DFT results

At the PBEsol level, an In atom occupying a Sn lattice site in SnZn2GeAs4 [No. 82] (1 out of 5) (remark: doubtful) shows a ΔE_sub of 0.14 eV.

At the r²SCAN level, Mg2GeSe4 [No. 121] shows a lattice parameter along the a axis of 6.155 angstrom and a unit-cell parameter c of 10.20 angstrom.

At the vdW-DF3-opt1 level, the (001) surface of WTaAs3 [C2/m] (8.0 Å film) shows an electron work function of 4.75 eV.

At the HSE06 level, neutral Mo on the Ti site in Mo7Ti [No. 166] (calculated in a cell of 32 atoms) shows a DOS near EF (about ±0.4 eV) of 0.405 states/eV per atom.

According to PBEsol, Pb5Se2Te3(100) [No. 139] (film thickness 4.5 Å) has an ionization potential of 4.74 eV.

At the HISS level, strontium diiodide [No. 61] shows a computed band gap of 5.27 eV.

According to r²SCAN, the (100) surface of TaNb7 [I4/mmm] (9.2 Å film) has a DOS near EF (about ±0.2 eV) of 1.301 states/eV per atom.

According to vdW-DF2, LaCa3Ge2(110) [No. 26] (film thickness 4.2 Å) has an electron work function of 1.72 eV.

At the MS-B86bl level, a nanosheet of NbTaCSe2 [No. 156] (thickness of 2 layers) shows a computed band gap of 0.00 eV.

At the GAM level, a Ti atom occupying a Hf lattice site in HfScTe4 [No. 10] (1 out of 4) shows a DOS near EF (about ±0.4 eV) of 0.405 states/eV per atom.

At the r²SCAN level, a (010) film of TaPd6Cu5 (about 12 Å thick ({110} on the underlying tetragonal axes), with Au for the outermost Cu) shows an electron work function of 4.88 eV.

At the HSE06 level, CuInLaTlCl6 [No. 146] (remark: doubtful: it includes the strain energy of another functional's geometry) shows an energy relative to the composition-weighted average of TlLaIn2Cl6 and TlLaCu2Cl6 in their R3 forms of 69.53 meV/atom.

At the HSE06 level, a Ti atom occupying a Nb lattice site (site 1 of 2) in Nb3Hf2C5 [No. 12] (1 out of 9) shows a ΔE_sub of -0.53 eV.

At the r²SCAN level, AgBC4P4 [No. 215] shows a volume per atom of 27.3 Å³/atom.

According to r²SCAN, ZnAgTi4(110) [No. 123] (film thickness 8.3 Å) has a DOS near EF (about ±0.2 eV) of 1.415 states/eV per atom.

According to PBEsol, an Er atom occupying a Ru lattice site in rutile-type ruthenium oxide (1 out of 8) has a ΔE_sub of -4.99 eV.

At the HSE12s level, a Mg atom occupying a W lattice site in V2WO6 [No. 136] (1 out of 4) shows a net spin magnetisation per cell of 12 μ_B and a maximum spin magnetic moment on a single atom of 1.634 μ_B.

At the HSEsol level, alpha-AuTi shows a DOS near EF (about ±0.4 eV) of 0.380 states/eV per atom.

According to HSE06, Rh2MnSc(110) [No. 225] (film thickness 4.4 Å) has a magnetization M of 1.29 μ_B/atom.

At the PBEsol level, TiLiNaF6 [No. 149] shows an average ε∞ of 2.403, a n∞ (orientational average) of 1.550 and a linear birefringence (e-ray index minus o-ray index) of 0.020.

At the MACE-MPA-0 (machine-learned potential) level, AuCuIn4 [P4/mmm] (remark: without LO-TO splitting) shows a highest phonon wavenumber at q = 0 (without LO–TO splitting) of 136 cm-1.

At the PBEsol level, the (0001) surface of Ag4CuS2 [R-3m] (21.3 Å film) shows a DOS near EF (about ±0.2 eV) of 0.347 states/eV per atom.

At the HISS+SOC level, a nanosheet of ReSeTe shows an electron affinity χ of 3.70 eV.

At the SevenNet-0 (machine-learned potential) level, Zn3AgRh2 [No. 123] shows a lowest zone-center optical phonon frequency (negative if imaginary) of 59.53 cm-1.